With r2SCAN meta-GGA, we obtain for Vac_{W}-mediated Ga_{W} diffusion in bcc tungsten (path: the lowest for long-range travel) (remark: the same calculation in PBEsol missed its lab check) an activation volume for migration (positive when the barrier increases with pressure) of 0.3 Å3, a minimum ∂Em/∂ε_biax over orientations, (110) plane, tensile strain positive of -76 meV/%, a maximum ∂Em/∂ε_biax over orientations, (110) plane, tensile strain positive of 43 meV/%, a smallest signed change in migration barrier per unit tensile strain over all orientations, uniaxial stress along [100] of -17 meV/% and a max. dE_m/dε over orientations (uniaxial stress ∥ [100], tensile ε > 0) of 4 meV/%.
Calculations on Vac_{Sc}-mediated Ti_{Sc} diffusion in cubic scandium oxide in Ia-3 (path: the lowest for long-range travel, charge -2) with HSE06 hybrid DFT (remark: a rival form or path lies close; not checked against measurements) yield an activation volume for migration (positive when the barrier increases with pressure) of 6.4 Å3, a minimum ∂Em/∂ε_biax over orientations, (001) plane, tensile strain positive of -288 meV/%, a maximum ∂Em/∂ε_biax over orientations, (001) plane, tensile strain positive of 30 meV/%, a smallest signed change in migration barrier per unit tensile strain over all orientations, uniaxial stress along [110] of -162 meV/% and a max. dE_m/dε over orientations (uniaxial stress ∥ [110], tensile ε > 0) of 48 meV/%.
With DFT (PBEsol), we obtain for Vac_{Ni}-mediated Ta_{Ni} diffusion in fcc nickel (path: the lowest for long-range travel) (remark: the same calculation in RPBE missed its lab check) an activation volume for migration (positive when the barrier increases with pressure) of 1.8 Å3, a minimum ∂Em/∂ε_biax over orientations, (111) plane, tensile strain positive of -50 meV/%, a maximum ∂Em/∂ε_biax over orientations, (111) plane, tensile strain positive of -24 meV/%, a smallest signed change in migration barrier per unit tensile strain over all orientations, uniaxial stress along [100] of -95 meV/% and a max. dE_m/dε over orientations (uniaxial stress ∥ [100], tensile ε > 0) of 53 meV/%.